First-principles data

* Sr2IrSi (R3m): r2SCAN+rVV10 D_calc 5.30 g/cm^3, ΔE vs. competing phases 14 meV/atom, crystal binding energy relative to isolated atoms 4.64 eV/atom, N(EF) 0.81 per eV per atom
* Y6ThSe8 (Fm-3m): DFT-r2SCAN D_calc 6.09 g/cm^3, ΔE vs. competing phases 41 meV/atom, crystal binding energy relative to isolated atoms 5.42 eV/atom, N(EF) 0.53 per eV per atom
* ZnAl2ZrN4 (Pc): DFT-r2SCAN D_calc 4.65 g/cm^3, ΔE vs. competing phases 56 meV/atom, crystal binding energy relative to isolated atoms 5.51 eV/atom
* 2H-VTe2 (P63/mmc): r2SCAN+rVV10 D_calc 6.52 g/cm^3, ΔE vs. competing phases 139 meV/atom, crystal binding energy relative to isolated atoms 3.72 eV/atom, N(EF) 0.24 per eV per atom
* Ta3C2 (P-3m1): DFT-r2SCAN D_calc 14.75 g/cm^3, ΔE vs. competing phases 24 meV/atom, crystal binding energy relative to isolated atoms 8.51 eV/atom, N(EF) 0.27 per eV per atom
* Cs2TlAgCl6 (Fm-3m): r2SCAN+rVV10 D_calc 4.52 g/cm^3, ΔE vs. competing phases -29 meV/atom, crystal binding energy relative to isolated atoms 3.05 eV/atom
* Ni16Ag3Sn3As7 (R3m): DFT-r2SCAN D_calc 9.12 g/cm^3, ΔE vs. competing phases 140 meV/atom, crystal binding energy relative to isolated atoms 3.99 eV/atom, N(EF) 0.48 per eV per atom
* Sr3GeO4(O2) (Pbcn): DFT-r2SCAN D_calc 4.80 g/cm^3, ΔE vs. competing phases 30 meV/atom, crystal binding energy relative to isolated atoms 5.15 eV/atom
* BaY2MnO5 (Pnma): r2SCAN+U D_calc 5.86 g/cm^3, ΔE vs. competing phases 8 meV/atom
* Bi23Cu8CmO48 (C2): r2SCAN+U D_calc 8.76 g/cm^3, ΔE vs. competing phases 76 meV/atom
* Ga4Sb3S4 (P312): r2SCAN+D4 D_calc 4.28 g/cm^3, ΔE vs. competing phases 35 meV/atom
* Ni6Pt24PbBi (P4/mmm): DFT-r2SCAN D_calc 18.62 g/cm^3, ΔE vs. competing phases 54 meV/atom, crystal binding energy relative to isolated atoms 5.35 eV/atom, N(EF) 0.90 per eV per atom
* Ga2WN4 (R-3), ISPIN = 1: DFT-r2SCAN D_calc 6.54 g/cm^3, crystal binding energy relative to isolated atoms 5.15 eV/atom
* KSc5S6 (P-3m1): DFT-r2SCAN D_calc 3.27 g/cm^3, ΔE vs. competing phases 13 meV/atom, crystal binding energy relative to isolated atoms 5.31 eV/atom, N(EF) 0.43 per eV per atom
* La23Ti (P63/mcm): DFT-r2SCAN D_calc 6.09 g/cm^3, crystal binding energy relative to isolated atoms 3.93 eV/atom, N(EF) 1.218 per eV per atom
* Ir3Te6S2 (R-3): DFT-r2SCAN D_calc 9.38 g/cm^3, ΔE vs. competing phases 185 meV/atom, crystal binding energy relative to isolated atoms 3.89 eV/atom, N(EF) 0.27 per eV per atom